Relaxed structures from a DFT study of Hg on Zn's site at the threading edge (a-type) dislocation in ZnO (P63mc)

They can include metastable forms and reference structures, such as a clean host or a free molecule. Learned potentials proposed many of the starting structures, and made any amorphous part.

The defect in the dipole's cell (HgO340Zn339, charge -1, net moment 1 μB), relaxed in r2SCAN:
680
Lattice="27.3351 0 0 1.646 28.0585 -0.0001 0 0 10.4225" pbc="T T T"
O 3.376 8.826 1.949
O 6.22 9.219 1.938
O 9.16 9.247 1.935
O 19.786 11.299 1.948
O 22.886 11.266 1.946
O 25.967 11.389 1.946
O 1.644 11.639 1.945
O 4.595 11.947 1.94
O 10.775 11.982 1.943
O 7.68 12.102 1.948
O 21.336 14.1 1.929
O 24.395 14.172 1.93
O 18.314 14.295 1.939
O 15.317 14.536 1.947
O 27.384 14.459 1.936
O 3.04 14.719 1.94
O 12.325 14.765 1.949
O 6.113 14.891 1.948
O 22.849 16.914 1.889
O 19.875 17.089 1.909
O 25.797 17.273 1.927
O 16.904 17.374 1.94
O 1.468 17.51 1.931
O 13.89 17.569 1.95
O 4.541 17.681 1.943
O 21.463 19.968 1.913
O 24.116 20.082 1.915
O 18.592 20.208 1.919
O 27.103 20.291 1.9
O 2.887 20.443 1.93
O 15.56 20.362 1.945
O 6.066 20.525 1.949
O 28.24 23.048 1.93
O 22.935 25.46 1.947
O 26.357 25.568 1.941
O 19.606 0.158 1.97
O 22.986 0.156 1.966
O 16.216 0.272 1.973
O 26.42 0.285 1.967
O 2.545 0.485 1.972
O 12.787 0.475 1.977
O 9.371 0.649 1.982
O 5.981 0.652 1.981
O 17.939 2.919 1.971
O 21.305 2.866 1.967
O 24.68 2.905 1.966
O 0.769 3.041 1.97
O 14.547 3.054 1.974
O 4.228 3.254 1.979
O 11.114 3.271 1.982
O 7.676 3.456 1.996
O 19.652 5.626 1.966
O 22.977 5.613 1.964
O 16.32 5.717 1.968
O 26.323 5.682 1.964
O 2.382 5.844 1.968
O 12.948 5.883 1.97
O 5.842 6.146 1.983
O 9.497 6.18 1.985
O 21.327 8.421 1.957
O 18.153 8.492 1.958
O 24.511 8.453 1.955
O 27.658 8.592 1.954
O 15.028 8.654 1.958
O 11.995 8.868 1.951
O 16.731 11.477 1.952
O 13.721 11.698 1.951
O 9.246 14.903 1.952
O 7.675 17.742 1.953
O 10.811 17.702 1.955
O 9.264 20.537 1.956
O 12.441 20.478 1.954
O 21.115 22.737 1.987
O 17.654 22.974 1.965
O 4.307 23.212 1.954
O 14.287 23.155 1.963
O 7.643 23.276 1.963
O 10.962 23.256 1.965
O 19.532 25.543 1.972
O 2.511 25.795 1.962
O 16.094 25.752 1.971
O 12.69 25.927 1.973
O 5.937 25.953 1.968
O 9.317 25.995 1.973
Zn 22.832 18.729 2.532
Zn 19.954 18.939 2.526
Zn 19.339 21.956 2.533
Zn 2.633 22.3 2.542
Zn 19.613 2.034 2.587
Zn 23.001 2.031 2.585
Zn 16.216 2.151 2.59
Zn 26.418 2.163 2.585
Zn 2.541 2.365 2.59
Zn 12.785 2.358 2.593
Zn 5.992 2.543 2.596
Zn 9.357 2.54 2.597
Zn 21.312 4.735 2.59
Zn 17.968 4.789 2.592
Zn 24.663 4.775 2.589
Zn 0.715 4.912 2.59
Zn 14.601 4.926 2.592
Zn 4.162 5.124 2.596
Zn 11.172 5.144 2.598
Zn 7.673 5.359 2.601
Zn 19.721 7.489 2.595
Zn 22.928 7.477 2.594
Zn 26.125 7.539 2.593
Zn 16.542 7.571 2.596
Zn 1.93 7.668 2.593
Zn 13.433 7.702 2.595
Zn 4.955 7.862 2.595
Zn 10.423 7.888 2.595
Zn 18.203 10.348 2.594
Zn 21.327 10.278 2.592
Zn 24.465 10.309 2.591
Zn 27.558 10.447 2.59
Zn 15.148 10.51 2.593
Zn 3.235 10.678 2.584
Zn 12.14 10.718 2.587
Zn 6.179 11.05 2.603
Zn 9.196 11.074 2.603
Zn 19.767 13.148 2.583
Zn 22.889 13.117 2.581
Zn 25.984 13.241 2.58
Zn 16.734 13.333 2.585
Zn 1.639 13.499 2.578
Zn 13.737 13.555 2.586
Zn 4.629 13.79 2.591
Zn 10.742 13.823 2.597
Zn 7.682 13.939 2.603
Zn 21.312 15.939 2.563
Zn 24.435 16.016 2.566
Zn 18.3 16.148 2.574
Zn 27.386 16.32 2.573
Zn 15.328 16.395 2.583
Zn 3.056 16.574 2.58
Zn 12.308 16.615 2.593
Zn 6.122 16.741 2.593
Zn 9.23 16.752 2.598
Zn 25.679 19.134 2.574
Zn 17.032 19.234 2.577
Zn 1.366 19.376 2.551
Zn 13.971 19.427 2.585
Zn 4.49 19.541 2.578
Zn 7.664 19.601 2.589
Zn 10.837 19.559 2.591
Zn 22.844 21.617 2.59
Zn 26.57 22.078 2.563
Zn 15.936 22.199 2.563
Zn 12.604 22.336 2.581
Zn 5.982 22.389 2.576
Zn 9.296 22.4 2.585
Zn 21.227 24.611 2.565
Zn 24.663 24.698 2.601
Zn 17.77 24.838 2.577
Zn 28.145 24.913 2.553
Zn 14.354 25.024 2.584
Zn 4.254 25.08 2.578
Zn 7.633 25.145 2.587
Zn 10.988 25.125 2.589
Zn 22.943 27.344 2.576
Zn 19.537 27.425 2.585
Zn 26.374 27.454 2.568
Zn 16.104 27.631 2.587
Zn 2.501 27.672 2.582
Zn 5.942 27.832 2.588
Zn 12.688 27.808 2.592
Zn 9.319 27.873 2.595
Zn 7.698 8.373 2.779
O 24.684 22.739 2.784
O 10.44 7.885 4.55
O 19.757 13.131 4.544
O 22.893 13.101 4.542
O 26 13.224 4.542
O 1.651 13.489 4.547
O 4.65 13.763 4.55
O 21.304 15.909 4.516
O 24.457 15.986 4.52
O 18.286 16.124 4.535
O 27.386 16.315 4.541
O 3.074 16.549 4.544
O 22.888 18.672 4.471
O 19.915 18.896 4.484
O 17.019 19.215 4.548
O 25.671 19.157 4.541
O 1.405 19.341 4.521
O 4.509 19.525 4.549
O 26.803 22.095 4.548
O 2.718 22.3 4.53
O 28.189 24.982 4.545
O 19.606 2.063 4.575
O 22.999 2.067 4.573
O 16.212 2.172 4.579
O 26.429 2.219 4.571
O 2.548 2.4 4.579
O 12.782 2.377 4.583
O 5.991 2.55 4.589
O 9.361 2.543 4.59
O 17.966 4.807 4.573
O 21.31 4.755 4.57
O 24.662 4.8 4.57
O 0.719 4.943 4.571
O 14.6 4.941 4.576
O 4.17 5.147 4.582
O 11.166 5.16 4.585
O 7.671 5.32 4.602
O 19.72 7.494 4.563
O 22.926 7.484 4.561
O 26.124 7.546 4.558
O 16.544 7.573 4.561
O 1.931 7.675 4.554
O 13.439 7.701 4.558
O 4.949 7.865 4.55
O 7.708 8.051 4.611
O 18.196 10.339 4.557
O 21.325 10.273 4.556
O 24.469 10.303 4.554
O 27.567 10.438 4.553
O 15.14 10.499 4.559
O 3.245 10.677 4.55
O 12.132 10.715 4.554
O 6.205 10.995 4.55
O 9.178 11.022 4.55
O 16.719 13.316 4.551
O 13.722 13.542 4.555
O 10.727 13.799 4.556
O 7.685 13.911 4.556
O 15.315 16.378 4.552
O 12.297 16.599 4.559
O 6.133 16.722 4.554
O 9.228 16.736 4.56
O 13.964 19.414 4.559
O 7.671 19.591 4.56
O 10.836 19.55 4.563
O 22.574 21.479 4.6
O 19.265 21.97 4.551
O 15.909 22.202 4.562
O 12.597 22.338 4.568
O 6.01 22.392 4.56
O 9.302 22.403 4.568
O 21.216 24.626 4.58
O 17.76 24.862 4.574
O 24.719 24.902 4.606
O 14.35 25.041 4.575
O 4.272 25.108 4.567
O 10.988 25.139 4.576
O 7.641 25.162 4.573
O 19.53 27.446 4.58
O 22.93 27.393 4.571
O 26.401 27.556 4.556
O 2.517 27.723 4.571
O 16.099 27.654 4.579
O 12.687 27.824 4.582
O 5.948 27.857 4.578
O 9.322 27.889 4.583
Zn 25.021 22.956 4.946
Zn 9.446 6.222 5.149
Zn 21.459 19.868 5.098
Zn 19.606 0.176 5.193
Zn 22.988 0.168 5.178
Zn 16.219 0.284 5.193
Zn 26.433 0.335 5.188
Zn 2.551 0.516 5.193
Zn 12.789 0.492 5.196
Zn 5.981 0.663 5.198
Zn 9.373 0.656 5.199
Zn 17.938 2.932 5.194
Zn 21.305 2.878 5.19
Zn 24.679 2.921 5.187
Zn 0.775 3.07 5.189
Zn 14.547 3.068 5.192
Zn 4.233 3.278 5.191
Zn 11.111 3.291 5.192
Zn 7.678 3.438 5.196
Zn 19.651 5.63 5.19
Zn 22.976 5.618 5.188
Zn 16.314 5.719 5.185
Zn 26.326 5.687 5.182
Zn 2.4 5.855 5.17
Zn 12.93 5.886 5.171
Zn 5.884 6.179 5.152
Zn 21.327 8.417 5.195
Zn 24.509 8.448 5.193
Zn 18.154 8.485 5.195
Zn 15.034 8.643 5.195
Zn 27.656 8.584 5.191
Zn 3.366 8.826 5.19
Zn 12.01 8.863 5.193
Zn 6.24 9.176 5.208
Zn 9.153 9.206 5.206
Zn 19.783 11.29 5.196
Zn 22.888 11.259 5.195
Zn 25.972 11.381 5.192
Zn 16.727 11.466 5.194
Zn 1.645 11.637 5.187
Zn 13.721 11.689 5.193
Zn 4.607 11.928 5.192
Zn 10.765 11.963 5.196
Zn 7.681 12.087 5.206
Zn 21.335 14.088 5.187
Zn 24.406 14.162 5.185
Zn 18.308 14.284 5.185
Zn 15.311 14.525 5.189
Zn 27.387 14.463 5.177
Zn 3.05 14.707 5.188
Zn 12.316 14.753 5.197
Zn 6.115 14.884 5.199
Zn 9.242 14.896 5.203
Zn 22.855 16.895 5.162
Zn 19.88 17.081 5.169
Zn 25.782 17.295 5.161
Zn 16.907 17.364 5.18
Zn 1.475 17.503 5.18
Zn 13.888 17.561 5.196
Zn 4.54 17.677 5.191
Zn 7.672 17.741 5.2
Zn 10.807 17.699 5.202
Zn 24.07 20.087 5.213
Zn 18.615 20.188 5.179
Zn 27.142 20.282 5.171
Zn 2.887 20.449 5.175
Zn 15.568 20.361 5.192
Zn 6.064 20.531 5.193
Zn 9.264 20.542 5.2
Zn 12.444 20.48 5.2
Zn 21.086 22.721 5.156
Zn 17.653 22.981 5.173
Zn 28.354 23.11 5.172
Zn 4.328 23.231 5.184
Zn 14.291 23.166 5.191
Zn 7.649 23.289 5.194
Zn 10.966 23.267 5.197
Zn 19.541 25.547 5.188
Zn 22.929 25.487 5.201
Zn 26.432 25.679 5.21
Zn 2.526 25.839 5.185
Zn 16.1 25.767 5.192
Zn 12.694 25.941 5.196
Zn 5.94 25.974 5.194
Zn 9.319 26.009 5.198
O 24.991 22.902 6.9
O 21.425 19.861 7.043
O 6.221 9.22 7.149
O 9.16 9.246 7.146
O 21.334 14.094 7.14
O 24.396 14.169 7.141
O 18.311 14.288 7.149
O 27.38 14.468 7.146
O 22.85 16.894 7.107
O 19.866 17.078 7.125
O 25.784 17.293 7.128
O 16.898 17.369 7.149
O 1.472 17.51 7.142
O 18.578 20.203 7.139
O 27.122 20.273 7.119
O 2.897 20.44 7.139
O 28.348 23.088 7.137
O 19.611 0.155 7.183
O 22.987 0.159 7.173
O 16.218 0.271 7.184
O 26.432 0.311 7.178
O 2.554 0.496 7.183
O 12.787 0.476 7.187
O 5.984 0.656 7.192
O 9.371 0.651 7.193
O 17.94 2.918 7.182
O 21.303 2.869 7.178
O 24.679 2.91 7.178
O 0.775 3.051 7.181
O 14.548 3.054 7.185
O 4.231 3.259 7.19
O 11.114 3.272 7.193
O 7.678 3.458 7.207
O 19.652 5.627 7.177
O 22.976 5.615 7.175
O 16.32 5.716 7.179
O 26.323 5.684 7.176
O 2.385 5.848 7.178
O 12.949 5.882 7.182
O 5.844 6.149 7.194
O 9.497 6.18 7.197
O 21.326 8.421 7.168
O 18.152 8.491 7.169
O 24.51 8.453 7.166
O 27.659 8.593 7.165
O 15.028 8.653 7.169
O 3.376 8.829 7.16
O 11.995 8.867 7.162
O 19.785 11.296 7.16
O 22.886 11.265 7.157
O 25.967 11.389 7.157
O 16.729 11.474 7.163
O 1.643 11.643 7.156
O 13.721 11.697 7.162
O 4.595 11.947 7.151
O 10.775 11.981 7.154
O 7.68 12.101 7.159
O 15.316 14.534 7.158
O 3.041 14.718 7.151
O 12.324 14.764 7.16
O 6.113 14.889 7.159
O 9.246 14.902 7.163
O 13.887 17.569 7.161
O 4.543 17.676 7.154
O 7.676 17.74 7.164
O 10.81 17.702 7.165
O 24.071 20.149 7.157
O 15.55 20.364 7.156
O 6.071 20.524 7.159
O 9.264 20.536 7.167
O 12.437 20.479 7.165
O 21.035 22.727 7.152
O 17.624 22.983 7.16
O 4.334 23.216 7.162
O 14.278 23.159 7.171
O 7.652 23.278 7.172
O 10.962 23.258 7.175
O 22.918 25.449 7.189
O 19.527 25.538 7.182
O 26.437 25.638 7.185
O 2.538 25.819 7.17
O 16.089 25.756 7.18
O 12.689 25.93 7.184
O 5.947 25.959 7.179
O 9.32 25.998 7.184
Zn 26.621 22.135 7.632
Zn 22.847 18.703 7.734
Zn 22.519 21.443 7.687
Zn 24.717 24.643 7.686
Zn 19.613 2.03 7.799
Zn 22.998 2.034 7.793
Zn 16.217 2.15 7.801
Zn 26.423 2.183 7.8
Zn 2.545 2.374 7.803
Zn 12.785 2.359 7.804
Zn 5.994 2.545 7.807
Zn 9.358 2.541 7.808
Zn 21.311 4.737 7.801
Zn 17.968 4.788 7.803
Zn 24.662 4.779 7.8
Zn 0.717 4.92 7.802
Zn 14.601 4.925 7.803
Zn 4.164 5.128 7.808
Zn 11.172 5.144 7.809
Zn 7.674 5.36 7.812
Zn 19.72 7.489 7.807
Zn 22.928 7.478 7.805
Zn 26.125 7.541 7.804
Zn 16.542 7.57 7.808
Zn 1.931 7.671 7.804
Zn 13.433 7.702 7.807
Zn 4.955 7.864 7.805
Zn 10.423 7.888 7.806
Zn 18.202 10.346 7.806
Zn 21.328 10.277 7.804
Zn 24.466 10.31 7.802
Zn 27.559 10.448 7.8
Zn 15.146 10.508 7.805
Zn 3.233 10.681 7.795
Zn 12.139 10.717 7.798
Zn 6.179 11.05 7.815
Zn 9.196 11.073 7.815
Zn 19.764 13.144 7.796
Zn 22.89 13.116 7.793
Zn 25.987 13.242 7.79
Zn 16.73 13.329 7.797
Zn 1.634 13.505 7.787
Zn 13.735 13.554 7.797
Zn 4.628 13.79 7.803
Zn 10.742 13.822 7.809
Zn 7.682 13.938 7.815
Zn 21.304 15.931 7.776
Zn 24.448 16.012 7.775
Zn 18.289 16.138 7.784
Zn 27.375 16.336 7.773
Zn 15.323 16.393 7.794
Zn 3.056 16.572 7.792
Zn 12.306 16.614 7.804
Zn 6.124 16.739 7.805
Zn 9.23 16.751 7.81
Zn 19.92 18.921 7.768
Zn 17.013 19.228 7.786
Zn 25.66 19.171 7.763
Zn 1.377 19.375 7.778
Zn 13.963 19.425 7.798
Zn 4.497 19.536 7.787
Zn 7.667 19.598 7.801
Zn 10.836 19.558 7.803
Zn 19.268 21.972 7.753
Zn 15.919 22.201 7.775
Zn 2.678 22.294 7.778
Zn 12.6 22.336 7.792
Zn 5.998 22.387 7.789
Zn 9.3 22.399 7.797
Zn 21.214 24.592 7.781
Zn 17.761 24.843 7.786
Zn 28.185 24.93 7.784
Zn 14.352 25.027 7.795
Zn 4.266 25.084 7.787
Zn 7.638 25.147 7.799
Zn 10.988 25.126 7.801
Zn 22.951 27.334 7.793
Zn 19.54 27.42 7.792
Zn 26.385 27.496 7.803
Zn 16.104 27.634 7.798
Zn 2.508 27.688 7.794
Zn 5.946 27.837 7.8
Zn 12.688 27.81 7.803
Zn 9.321 27.874 7.806
Zn 7.697 8.372 7.99
O 26.843 22.051 9.613
O 21.312 15.918 9.729
O 24.457 15.981 9.731
O 18.29 16.127 9.747
O 27.408 16.288 9.742
O 22.889 18.698 9.682
O 19.947 18.914 9.722
O 25.734 19.084 9.724
O 1.427 19.327 9.745
O 22.404 21.513 9.671
O 24.685 24.841 9.69
O 19.606 2.063 9.787
O 22.999 2.064 9.782
O 16.21 2.176 9.79
O 26.426 2.207 9.786
O 2.546 2.397 9.792
O 12.781 2.379 9.795
O 5.99 2.55 9.801
O 9.36 2.544 9.802
O 17.966 4.807 9.784
O 21.31 4.754 9.782
O 24.662 4.798 9.781
O 0.717 4.938 9.784
O 14.6 4.943 9.787
O 4.169 5.145 9.794
O 11.165 5.161 9.797
O 7.67 5.32 9.814
O 19.72 7.494 9.774
O 22.926 7.483 9.772
O 26.123 7.545 9.77
O 16.544 7.574 9.773
O 1.93 7.672 9.766
O 13.44 7.702 9.769
O 4.95 7.862 9.761
O 10.441 7.886 9.761
O 7.71 8.05 9.822
O 18.198 10.341 9.769
O 21.325 10.273 9.767
O 24.468 10.302 9.766
O 27.568 10.435 9.764
O 15.141 10.499 9.77
O 3.248 10.672 9.761
O 12.133 10.715 9.765
O 6.206 10.993 9.762
O 9.179 11.022 9.761
O 19.76 13.135 9.757
O 22.891 13.101 9.754
O 25.999 13.219 9.753
O 16.721 13.317 9.763
O 1.659 13.479 9.756
O 13.723 13.542 9.767
O 4.654 13.759 9.761
O 10.728 13.799 9.767
O 7.687 13.91 9.767
O 15.318 16.378 9.764
O 3.085 16.542 9.756
O 12.299 16.599 9.77
O 6.137 16.721 9.766
O 9.23 16.736 9.771
O 17.023 19.213 9.756
O 13.966 19.413 9.771
O 4.518 19.523 9.758
O 10.838 19.55 9.775
O 7.675 19.591 9.772
O 19.227 21.988 9.768
O 15.899 22.202 9.774
O 2.716 22.302 9.767
O 12.594 22.337 9.78
O 6.01 22.393 9.774
O 9.302 22.403 9.78
O 21.19 24.635 9.791
O 17.748 24.867 9.784
O 14.346 25.042 9.786
O 28.185 24.967 9.78
O 4.271 25.108 9.778
O 10.987 25.139 9.788
O 7.64 25.162 9.785
O 22.93 27.393 9.787
O 19.525 27.453 9.788
O 26.39 27.528 9.792
O 2.514 27.717 9.785
O 16.096 27.658 9.79
O 12.686 27.825 9.794
O 5.947 27.857 9.791
O 9.321 27.889 9.795
Zn 19.603 0.175 10.402
Zn 22.984 0.169 10.395
Zn 16.216 0.289 10.404
Zn 26.426 0.319 10.4
Zn 2.548 0.513 10.404
Zn 12.786 0.494 10.407
Zn 5.98 0.663 10.409
Zn 9.372 0.657 10.41
Zn 17.938 2.933 10.404
Zn 21.305 2.877 10.402
Zn 24.678 2.919 10.399
Zn 0.771 3.065 10.401
Zn 14.546 3.07 10.403
Zn 4.231 3.276 10.403
Zn 11.11 3.292 10.404
Zn 7.677 3.438 10.408
Zn 19.652 5.63 10.402
Zn 22.977 5.617 10.4
Zn 16.314 5.72 10.397
Zn 26.325 5.686 10.394
Zn 2.398 5.851 10.382
Zn 12.93 5.887 10.382
Zn 5.882 6.177 10.363
Zn 9.445 6.223 10.36
Zn 21.327 8.417 10.407
Zn 24.509 8.446 10.404
Zn 18.155 8.486 10.407
Zn 15.035 8.643 10.406
Zn 27.655 8.581 10.403
Zn 3.367 8.821 10.402
Zn 12.011 8.863 10.405
Zn 6.241 9.174 10.42
Zn 9.154 9.206 10.417
Zn 19.784 11.293 10.408
Zn 22.888 11.259 10.407
Zn 25.972 11.377 10.404
Zn 16.728 11.467 10.406
Zn 1.647 11.629 10.399
Zn 13.722 11.689 10.405
Zn 4.609 11.925 10.404
Zn 10.766 11.963 10.408
Zn 7.681 12.086 10.417
Zn 21.337 14.095 10.398
Zn 24.406 14.157 10.397
Zn 18.309 14.287 10.397
Zn 27.395 14.445 10.389
Zn 15.311 14.525 10.401
Zn 3.053 14.701 10.399
Zn 12.317 14.753 10.409
Zn 6.117 14.883 10.41
Zn 9.243 14.896 10.415
Zn 22.864 16.909 10.368
Zn 19.883 17.086 10.377
Zn 25.811 17.251 10.381
Zn 16.909 17.363 10.395
Zn 1.481 17.489 10.39
Zn 13.89 17.561 10.408
Zn 4.545 17.676 10.402
Zn 7.675 17.741 10.412
Zn 10.809 17.699 10.414
Zn 21.486 19.889 10.405
Zn 24.152 20.005 10.409
Zn 18.615 20.193 10.383
Zn 27.151 20.281 10.355
Zn 2.898 20.446 10.388
Zn 15.571 20.358 10.405
Zn 6.069 20.531 10.405
Zn 9.267 20.541 10.412
Zn 12.446 20.479 10.412
Hg 24.652 22.638 10.358
Zn 21.034 22.744 10.414
Zn 17.629 22.991 10.404
Zn 28.309 23.083 10.369
Zn 4.329 23.234 10.399
Zn 14.284 23.167 10.406
Zn 7.649 23.29 10.408
Zn 10.964 23.268 10.41
Zn 22.928 25.475 10.366
Zn 19.525 25.558 10.399
Zn 26.381 25.613 10.363
Zn 2.522 25.831 10.398
Zn 16.092 25.773 10.405
Zn 12.691 25.942 10.408
Zn 5.939 25.974 10.405
Zn 9.318 26.01 10.409
